Computed values

the transition state of the gas-phase protolysis SiH(CH3)3 + CH3SH → SiH(CH3)2(SCH3) + CH4, singlet path; ωB97X-D3(BJ); imaginary frequency magnitude: 1074 cm^-1; Si–H bond length (additional bond between the reactants): 1.80 Å; Mayer bond order for the additional inter-reactant Si-H bond: 0.18; sum of Hirshfeld atomic charges Σq over the fragment from reactant 1: 0.15 e
SiO2 on Si0.5Ge0.5(001) strained to Si, Si dangling bond (backed by two Si and one Ge, a centre of the Pb family) near the interface, 0.9 Å into the Si0.5Ge0.5 from interface 1, total charge 0, reaction: Si• + H2O → Si-OH + H; LC-ωPBE + transition-state theory with a kT/h prefactor (remark: one path at one site in one model; the bonds that change differ from those named; the released atom ends up bonded, not free; may include a change elsewhere in the stack; not checked against measurements); log10(k_rev/s⁻¹) with zero-point energy correction at 125 °C: -3.1; log10(k_rev/s⁻¹) with zero-point energy correction at 400 °C: 3.6
ordered In0.25Al0.75As [P-43m, #215], Ta_{Al}, alloy with an ordered atomic arrangement; r²SCAN with HSE06 band edges (remark: such peaks were too low in GaN); peak emission energy Eem for electron capture at charge +1 (if radiative): 0.99 eV
a-In-Zn-O (cation ratio In:Zn = 1:5), O atom (bonded to 1 In and 4 Zn; 2.87 Å from the defect) at interstitial H (charge +1; as a hydroxyl; nearest metals Zn at 2.2 Å, Zn at 2.3 Å, Zn at 2.5 Å, Zn at 2.8 Å and Zn at 2.9 Å); r2SCAN (remark: such values missed their lab check; a learned potential made the glass); nuclear quadrupole coupling constant C_Q of ¹⁷O: -2.54 MHz; ηQ: 0.41
amorphous multicomponent oxide with In, Ga and Zn cations in a mole ratio of 4:2:3, Zn atom (bonded to 3 O and 1 H; to 5 O without the defect; 1.82 Å from the defect) at an O vacancy with one H 2.2 Å away (charge -1; as H on metal; the missing O was bonded to 1 In, 1 Ga and 2 Zn; the metals nearest to the vacant site are Zn at 1.4 Å, Ga at 1.5 Å, Zn at 2.0 Å, In at 2.4 Å and Zn at 3.4 Å); r2SCAN (remark: not checked against measurements; a learned potential made the glass; it may ionize in a larger cell; metals trap two of the electrons, and in HSE06 such forms are almost never as stable as charge +1; without the cell's charged background, about 0.2 eV higher per unit of positive charge; with the core hole its sign may differ); Zn 1s binding energy shift in the initial-state approximation, relative to the Zn mean in the pristine film: 0.27 eV; ΔEB(Zn 1s, initial state) with respect to the same site in the defect-free cell: 0.41 eV
the reaction CHCO* → CH* + CO* on Ir(100); optB88-vdW//rev-vdW-DF2 (remark: the same calculation in rev-vdW-DF2 missed its lab check); activation barrier relative to the adsorbed reactant: 0.49 eV
amorphous Ga-Zn oxide (Ga:Zn = 1:5), Zn atom (bonded to 4 O; 3.54 Å from the defect) at an O vacancy holding one H (charge +1; as H on metal; the missing O was bonded to 1 Ga and 3 Zn; nearest metals Ga at 1.7 Å, Zn at 2.0 Å, Zn at 2.3 Å, Zn at 2.4 Å and Zn at 3.4 Å); HSE06 on r²SCAN geometries (remark: such values missed their lab check; a learned potential made the glass); ⁶⁷Zn quadrupole coupling constant (C_Q): 16.0 MHz
α-Al2O3 [R-3c, #167], Ge_{Al}-Zr_{Al} associate, charge -1, spin 1/2, about C3 symmetry, nucleus: Al with 6 O at 1.85 to 1.98 Å, 4.75 Å from the atom with the most spin, mean of 3 alike; r²SCAN on HSE06 geometries (remark: the isotropic part lacks core polarization); isotropic hyperfine parameter a for ²⁷Al: 4.94 MHz; ²⁷Al anisotropic hyperfine constant b (A∥ = a + 2b): 0.33 MHz
amorphous multicomponent oxide with In, Ga and Zn cations in a mole ratio of 4:1:1, O atom (bonded to 1 In, 1 Ga and 1 Zn; 3.85 Å from the defect) at an O vacancy (charge 0; the missing O was bonded to 2 In, 1 Ga and 1 Zn; nearest metals Zn at 1.7 Å, Ga at 2.0 Å, In at 2.4 Å, In at 2.6 Å and Ga at 3.2 Å); HSE06 on r²SCAN geometries (remark: such values missed their lab check; a learned potential made the glass); nuclear quadrupole coupling constant C_Q of ¹⁷O: 5.26 MHz
a perfect crystal of fcc Cu, pulled normal to (771) at 0 K with the lateral lattice held and no shear, in its smallest cell, which allows no slip, tension positive; RPBE; σn at ε = 18%: 15.3 GPa; σn at ε = 21%: 15.9 GPa; σn at ε = 24%: 16.3 GPa; σn at ε = 27%: 16.5 GPa; σn at ε = 30%: 16.6 GPa; σn at ε = 33%: 16.6 GPa
wurtzite GaN [P63mc, #186], Sc_{Ga}-H_{i} associate, charge +1, atom: N with 1 H at 1.03 Å, 3 Ga at 2.05 to 2.06 Å and 1 Sc at 2.15 Å, 1.0 Å from the defect; r²SCAN ΔSCF (remark: such values missed their lab check); N 1s core-level binding energy shift from the defect-free crystal: 1.55 eV; initial-state N 1s binding-energy shift with respect to the pristine crystal: 1.23 eV; screening contribution to the N 1s binding-energy shift with respect to the pristine crystal: 0.32 eV
3C-SiC [F-43m], I on C's site, charge +1, no free-carrier scattering, 1e20 defects/cm³, 300 K, relaxation-time approximation; PBEsol (partly with r²SCAN force constants) + T-matrix and Boltzmann transport (remark: the same calculation in r2SCAN missed its lab check on dopants that give free carriers; the defect's scattering is probably a little low; may not be converged in the phonon mesh; from a small supercell, whose images affect the defect strongly); upper cutoff frequency for 50% of the cumulative phonon thermal conductivity: 4.8 THz; phonon mean free path (MFP) at which cumulative κ reaches 50% of the total: 130 nm